{"formula": "Zr2Ta3NbN2", "sg": "P4mm", "xc": "PBEsol+DMFT", "computed band gap [eV]": 0.00}
{"formula": "orthorhombic Cu2SiSe2S", "sg": "No. 36", "xc": "RS-DDH", "computed band gap [eV]": 1.60}
{"formula": "trigonal Ga2BN2Sb", "sg": "No. 156", "xc": "HSE06", "computed band gap [eV]": 0.00}
{"formula": "tetragonal Zr4WN4", "sg": "No. 87", "xc": "vdW-DF-cx", "computed band gap [eV]": 0.00}
{"formula": "tetragonal ordered NaO4I0.5Br0.5", "sg": "No. 119", "xc": "HSE06", "computed band gap [eV]": 4.34}
{"formula": "rhombohedral SrBi2PbO6", "sg": "No. 146", "xc": "DD-r2SCANH", "computed band gap [eV]": 3.35}
{"formula": "InGaAs2", "sg": "P4/mmm", "xc": "OFR2", "computed band gap [eV]": 0.00, "measured": "Ga0.5In0.5As (alloy, F-43m): band gap 0.75 eV"}
{"formula": "tetragonal Al2Cu", "sg": "No. 139", "xc": "HSE06", "computed band gap [eV]": 0.00, "measured": "Al2Cu (Al2Cu type, I4/mcm): band gap 0 eV (a metal, no gap)"}